Computed values

the gas-phase dissociative ionization e⁻ + MoO2(acac) → MoO(acac)⁺ + O + 2 e⁻, acac: acetylacetonato
functional: PBE0-D3(BJ)//ωB97X-D3(BJ)
remark: not checked against measurements
thermodynamic energy threshold E_thr at 0 K: 12.79 eV

O_i in a-InGaZnO4, at a site where it rests at charge 0 as a peroxide ion, with O bonded to Zn at 2.05 Å, Ga at 2.07 Å, and O bonded to Ga at 1.95 Å, Zn at 2.10 Å, In at 2.28 Å, Fermi level at the conduction band minimum, against ½O2
functional: DD-PBE0
remark: a learned potential made the glass; not checked against measurements, and a related check on crystals missed; a single hole may be bound too weakly; one site in one model
E^f (q = -1): -0.40 eV

porous organosilicate glass (SiCOH) with two methyl groups to three Si (modelled as Si27C18O45H54), reaction Si-CH3 + HF → Si-F + CH4 of one molecule with one Si-CH3 bond, at one 1.84 Å bond picked as typical, with the attacked Si bonded to 3 O and 1 C, and the leaving C to 3 H and 1 Si at angles of 111°, 111° and 111° to the bond
functional: rev-vdW-DF2 on r²SCAN+rVV10 geometries
remark: the same calculation in r2SCAN+rVV10 missed its lab check on reaction energies; the glass is a bond-switching model
overall reaction energy from the separated molecule and glass to the reacted glass and gaseous by-product (negative if exothermic): -1.32 eV

isolated neutral Mn–W diatomic system, lowest electronic state found, head-on collision, by centre-of-mass energy
functional: scalar-relativistic LDA
remark: not checked against measurements
closest-approach distance at 300 eV: 0.835 Å
closest-approach distance at 1000 eV: 0.633 Å
closest-approach distance at 3000 eV: 0.458 Å

solid Ga(BH4)(Me)2, molecular crystal, space group P212121, 4 formula units per primitive cell
functional: r²SCAN-D4//rev-vdW-DF2
remark: the same calculation in rev-vdW-DF2 missed its lab check on differences between like compounds
magnitude of the static lattice energy (vibrations neglected): 62.6 kJ mol⁻¹
sublimation enthalpy ΔH_sub at 298 K: 56.3 kJ mol⁻¹
D4 dispersion correction to the static sublimation energy: 29.7 kJ mol⁻¹

GaN in P63mc, Ni on Ga's site at the threading screw (c-type) dislocation, Burgers vector [0001], line along [0001], lowest core structure found, one defect per 10.4 Å of line
functional: HSE06 on r²SCAN geometries
remark: the same calculation in r2SCAN missed its lab check in Si
E_b to the dislocation (E_b > 0 attractive), E_F − E_VBM = 1.36 eV: 2.67 eV
E_b to the dislocation (E_b > 0 attractive), E_F − E_VBM = 3.07 eV: 1.49 eV

surface-bound SiHOH on silicon-terminated Mo5Si3(110)
functional: rev-vdW-DF2
remark: this method missed its lab check
formation energy E_f with respect to gaseous H2O, SiH4 and H2: -1.62 eV

HfO2 in Pca21, interstitial Cu, in the lowest form on its migration path
functional: HSE06
remark: not checked against measurements
P_min (q = +1, E_F at VBM), lowest principal value of the elastic dipole tensor P_ij (P > 0 for expansion): 10.5 eV
intermediate principal component of the defect elastic dipole in charge state +1, Fermi energy at the valence-band maximum, positive for a defect that expands the host: 11.0 eV
P_1 in the +1 charge state for E_F = E_v (elastic dipole principal values ordered P_1 ≥ P_2 ≥ P_3, positive for dilatation of the crystal): 16.8 eV

bare Mo(110), surface Mo atom (bonded to 10 Mo, and to O of the adsorbate; 0.1 Å above the adsorbate-free surface's top heavy atom; one of 2 alike) beside intact adsorbed acetylacetone (enol), coverage 0.89 per nm²
functional: r²SCAN on r²SCAN+rVV10 geometries
ground-state Bader charge of Mo: 0.25 e
Mo Bader charge (core-hole state, incl. hole charge): -0.18 e
initial-state Mo 3d5/2 CLS range over like atoms (max − min): 0.12 eV

B2 HgMg, r2SCAN structure
functional: r²SCAN + Boltzmann transport with a constant relaxation time
remark: this method missed its lab check on Hall coefficients for a constant mean free path; the mean Hall coefficient's sign depends on the scattering that is assumed
ordinary Hall coefficient for ω_cτ ≪ 1 at 295 K (R_H < 0 for electrons): 0.018 ×10⁻¹⁰ m³/C

hcp Ru(0001) / 3 atomic planes of N-terminated rock-salt TiN(111) / CsCl-type RuAl(110) junction, listed from the bottom up, matched at 12:10:6 surface cells, strained by up to 3.8%, each crystal's close-packed rows turned from the last one's by 27° then 21°
functional: LAK + Landauer transport
remark: the same calculation in r2SCAN missed its lab check on sharp joins of pure metals; an idealized interface
specific resistance: 3.87 fΩ m²
electron reflection coefficient R (mean), bottom Ru side incidence: 86.9 %
R̄ (incident from the upper RuAl): 83.6 %
Landauer conductance divided by cross-sectional area: 0.2204 ×10¹⁵ S/m²

α-aluminium oxide, vacancy-mediated fluorine diffusion on the oxygen sublattice, path: the lowest for long-range travel, charge +3
functional: PBEsol
remark: the pair may not be bound; a rival form or path lies close; not checked against measurements
activation volume for migration (positive when the barrier increases with pressure): 1.8 Å^3
∂E_m/∂ε_biax in the (001) plane, tensile strain positive: -74 meV/%
lowest (signed) strain coefficient of the migration energy among orientations, under uniaxial tension along [100]: -58 meV/%
upper limit over orientations of the slope of hopping barrier versus tensile strain, uniaxial loading along [100]: 10 meV/%

gas-phase reaction Cu(NEt2) → Cu(NHEt) + C2H4
functional: CCSD(T)//PBE0-D3(BJ)
remark: not checked against measurements
ΔH^‡(298 K), single step: 222.1 kJ mol⁻¹

4L MoS2 (AbA/BcB/AbA/BcB), sites lettered from the bottom, anions in capitals, doped by two symmetric gates, carriers at 300 K, atoms held fixed, steps are vacuum above minus below, each extrapolated to the plane midway between the outermost atoms
functional: rev-vdW-DF2
remark: the same calculation in r2SCAN+rVV10 missed its lab check
Δφ (3×10¹³ electrons/cm²): -32.4 mV

fcc Rh(100) surface with one S adatom per surface cell, 116 Å² surface cell
functional: r2SCAN
remark: not checked against measurements
fraction of reflected electrons with conserved in-plane wavevector: 0.75
electron interband reflection coefficient: 0.32

reaction Al(N(CH3)2)2(MeCp)* → Al(N(CH3)2)2* + (MeCp)* on Al/Sc-terminated Al3Sc(111)
functional: harmonic transition-state theory on r²SCAN+rVV10//rev-vdW-DF2
remark: the same calculation in rev-vdW-DF2 missed its lab check on barriers
log10(k_f/s⁻¹) at 200 °C: 10.0
log10(k_f/s⁻¹) at 300 °C: 10.7
log10(k_f/s⁻¹) at 400 °C: 11.2
log₁₀(k_−1/s⁻¹), reverse step, per site with θ = 1 for each reacting adsorbate, T = 300 °C: 2.2
log10 of the reaction probability per gas-surface collision at 300 °C: 0.0

gas-phase dissociative electron attachment e⁻ + SiCl2(OiPr) → SiCl2 + OiPr⁻
functional: ωB97M-V//ωB97X-D3(BJ)
remark: not checked against measurements
thermodynamic energy threshold E_thr at 0 K: 1.22 eV

Si–Si oxidation reaction between the HO2⁻ anion and the Si(SiH3)3–SiH3 molecular cluster model of silicon in water, 3 further explicit waters, etchant at 1 mol/L, multistep oxidation
functional: ωB97M-V/SMD//B3LYP-D4
remark: this method missed its lab check
ΔE‡_elec(gas) contribution to ΔG‡ (25 °C): -135.0 kJ mol⁻¹
contribution of implicit solvation to the free energy of activation at 25 °C: 109.2 kJ mol⁻¹
ΔZPVE term in ΔG‡ (25 °C): 9.7 kJ mol⁻¹
finite-temperature enthalpy correction to the Gibbs free energy barrier (without ZPVE) at 25 °C: -0.5 kJ mol⁻¹
ΔG‡ − ΔH‡ at 25 °C (entropic term, −TΔS‡): 53.9 kJ mol⁻¹

gaseous W(NHSiH2NHSiH2F)F5
functional: ωB97X-D3(BJ)
molecular dipole moment: 2.56 D

β-phase Ga2O3 (C2/m) at a doping level of 3.2×10²¹ cm⁻³ (Ge substituting for 8.33% of the Ga atoms), periodic array of neutral dopants, site beside 4 O, at the undoped r2SCAN lattice, site symmetry m, no spin-orbit coupling
functional: TASK on r²SCAN geometries
remark: not checked against measurements; another form is close in energy, and other methods may prefer it
shift with doping of the lowest-lying state of the split conduction band minimum (CBM): -0.493 eV
spectral weight of the lowest level of the split conduction band edge: 91 %
energy shift on doping of the second-lowest component of the split conduction band minimum: 1.879 eV
spectral weight of the second-lowest CBM-derived level: 8 %

H2 adsorbed on Si(100)-(2×1), with one Cl on each dimer atom, coverage 0.85 per nm², intact
functional: r²SCAN+rVV10
shortest nonbonded H···Cl distance between adsorbate H and surface Cl: 3.30 Å
largest change in H–H bond distance upon adsorption: 0.002 Å

cobalt monosilicide in P213, freestanding [111]-oriented nanowire, 0.98 nm in diameter,, 54 atoms per repeat, as Co27Si27
functional: r2SCAN
fraction of bulk bonds broken in the ideal cut (bond cutoff 2.75 Å): 25 %
fraction of undercoordinated atoms in the ideal bulk-cut structure: 72 %

alpha-quartz silicon dioxide in P3221, defect pair of carbon incorporated on the oxygen sublattice and carbon incorporated on the oxygen sublattice, charge +1, spin 1/2, about C1 symmetry, nucleus: C with 1 C at 1.30 Å and 2 Si at 1.82 to 1.88 Å, part of the defect, 1.3 Å from the atom with the most spin
functional: r²SCAN on HSE06 geometries
remark: this charge is never the stable one
spin-up minus spin-down electron count in the atom's Voronoi cell: 0.214 electrons

amorphous Si2N2O surface terminated with 1.7 NH2, 3.4 OH and 3.4 NH groups per nm², reaction N-H* + BCl3 → N-BCl2* + HCl, 1.18 nm² cell, gas at 10 Pa
functional: transition-state theory on rev-vdW-DF2//r²SCAN+rVV10
remark: not checked against measurements; its edge-sharing tetrahedra may be unusually reactive; one patch of a glass that a learned potential made; the adsorbed by-product has given its proton to another atom; the slab has a lower form; with estimated vibrations
activation energy from the local Arrhenius slope for gaseous product desorption at 250 °C: 0.47 eV
base-10 logarithm of the product desorption rate constant in s⁻¹ at 250 °C: 11.5